Computed values

crystal  space group  system  method  remark  volume per atom [Å^3/atom]
BaAg2GeSi  No. 42  -  GGA-PBEsol  -  21.5
PtBiS  No. 198  -  SCAN  -  21.0
SrAg4  No. 139  -  HSE12  -  23.1
Heusler ScPd2In  -  -  r²SCAN  -  17.4
Sb2Al2N3P  No. 156  -  r²SCAN+SOC  -  15.5
ordered Hf0.5Ti0.5Ru  No. 225  +2.4% (001) biaxial strain  SevenNet-0 (machine-learned potential)  -  16.2
WZr2S3Se3  P3m1  -  GFN1-xTB (tight binding)  doubtful: it relaxed to a cell whose proportions differ from the given one's by over 8%  21.2
FeSi-type ruthenium monosilicide  -  -1% [110] uniaxial strain  HSE06  -  12.8